DFT results

We ran rev-vdW-DF2 on the conversion of adsorbed MoO(NH2)Cl to adsorbed MoO(HCl)(NH) on Mo/N-terminated β-Mo2N(001) (remark: this method puts whole depositions too far uphill) and found that its Δ_rE for separately adsorbed species is 1.85 eV.
We ran r2SCAN on an In atom (bonded to 5 O and 1 H; to 6 O without the defect; 1.95 Å from the defect) at interstitial H (charge -1; as H on metal; nearest metals Zn at 1.9 Å, In at 1.9 Å, Ga at 2.6 Å, In at 2.8 Å and Zn at 2.8 Å) in amorphous indium gallium zinc oxide with an atomic ratio of In:Ga:Zn = 1:3:2 (remark: such values missed their lab check, which had only other elements; a learned potential made the glass; usually not the lowest form at this charge; includes a lasting rearrangement of the glass) and found that its ¹¹⁵In quadrupolar coupling constant C_Q is 162 MHz and its electric field gradient asymmetry parameter is 0.17.
We ran r2SCAN on r2SCAN+rVV10 geometries on the reaction Al-O + HBr → Al-Br + H-O of one molecule with one Al-O bond in non-crystalline Al2O3 (at one 1.77 Å bond picked for a low transition state, with the attacked Al bonded to 4 O, and the leaving O to 3 Al at angles of 91° and 138° to the bond) (remark: the same calculation in r2SCAN+rVV10 missed its lab check on reaction energies; a learned potential made the glass; other bonds change too; the search is unsure in glasses with a metal; the molecule falls apart with no barrier; the attacked bond doesn't fully break) and found that its energy of reaction from the separated gas molecule and glass, negative when energetically favored is 0.59 eV.
We ran optB88-vdW//rev-vdW-DF2 on the reaction 13/4 IrSi(s) + [IrCl3]2(g) → 7/4 Ir3Si(s) + 3/2 SiCl4(g) (remark: this method missed its lab check, putting depositions too far uphill) and found that its reaction energy without zero-point or thermal corrections is -6.25 eV, its Δ_rG at 200 °C, p_i = 1 bar for every gas is -6.40 eV, its Δ_rG at 300 °C, p_i = 1 bar for every gas is -6.43 eV and its Δ_rG at 400 °C, p_i = 1 bar for every gas is -6.46 eV.
When a substitutional boron dopant adjacent to fluorine in an interstitial position in c-silicon (charge 0, C1 but nearly Cs symmetry, atom: the defect's F, with 2 Si as neighbours) is calculated with r2SCAN, the ∠(Si–F–Si) is 176 deg.
We ran PBEsol on an individual Cu adatom on Mo(110) at +3% (tensile) in-plane biaxial strain (remark: the same calculation in r2SCAN+rVV10 missed its lab check on metal adatoms) and found that its energy change on adsorbing an isolated atom on the surface (negative if bound) is -3.764 eV.
When the deprotonation of [TiO(H3PO4)(H2O)4]²⁺ in water to give [TiO(H2PO4)(H2O)4]⁺ and H⁺ (ligand, in any protonation state: phosphate) is calculated with LC-ωPBE-D3(BJ)/SMD//B3LYP-D4 with no outer waters and a literature proton hydration energy (remark: the same calculation in ωB97M-V/SMD missed its lab check; the method's mean absolute error on like measurements is 4.1 log units), the ionisation constant pKa at 25 °C is -5.1.
When the reaction Ru(cyclo[CCHCHCHCH])(CH3)(CO)2* → Ru(CH3)(CO)2* + cyclo[CCHCHCHCH]* on Ru(0001) is calculated with RPBE//rev-vdW-DF2, the activation energy (E_a) relative to the adsorbed reactant state is 1.03 eV.
When silicon substituting for boron in c-boron arsenide (in its lowest form at each charge) is calculated with HSE06 (remark: not checked against measurements), the change in defect formation energy at -1.5% volumetric strain under hydrostatic deformation, charge state +1, Fermi level at the VBM is 193 meV, the change in defect formation energy at +1.5% volumetric strain under hydrostatic deformation, charge state +1, Fermi level at the VBM is -187 meV, the formation enthalpy change of the defect in charge state +1 with -2% equibiaxial strain in the (001) plane, Fermi energy at the valence-band edge is 504 meV, the formation enthalpy change of the defect in charge state +1 with +2% equibiaxial strain in the (001) plane, Fermi energy at the valence-band edge is -184 meV, the ΔE_f (q = +1, E_F = E_VBM) at -1% strain under uniaxial stress along [110] is 166 meV and the ΔE_f (q = +1, E_F = E_VBM) at +1% strain under uniaxial stress along [110] is -46 meV.
We ran PBE0-D3(BJ)//ωB97X-D3(BJ) on the gas-phase oxidative addition Rh(acac) + Si2H6 → Rh(SiH3)2(acac) (acac: acetylacetonate) (remark: the same calculation in ωB97M-V missed its lab check on transition metals' reaction enthalpies; a ground state's spin is unsure; a species has a lower, rearranged form; the bond is only partly broken in the product) and found that its 298 K reaction enthalpy is -232.4 kJ mol⁻¹.
We ran ωB97M-V/SMD//B3LYP-D4 on SiF(OSiH3)3 + H2O → SiH3(OH) + SiF(OH)(OSiH3)2 (in water) (undissociated molecules at 1 mol/L in pure water, no explicit solvent) (remark: checked against only a few measurements) and found that its free-energy change ΔG from reactants to products at 25 °C is 5.2 kJ mol⁻¹ and its electronic energy of reaction is 18.9 kJ mol⁻¹.
When the aqueous cleavage of the Si-O bond of Si(OSiH3)F2-OSiH3 (a cluster model of SiO2) by H3PO4 (3 further explicit waters, etchant at 1 mol/L, associative path) is calculated with ωB97M-V/SMD//B3LYP-D4 (remark: this method missed its lab check), the maximum Gibbs energy rise from the reactants or any minimum to a later transition state at 25 °C is 59.7 kJ mol⁻¹, the log10 of the reaction rate per bond in 1/s from the Eyring equation at 25 °C with 1 M etchant is 2.3 and the per-bond log_10(k_TST/L mol⁻¹ s⁻¹) at 25 °C in the dilute limit is 2.3.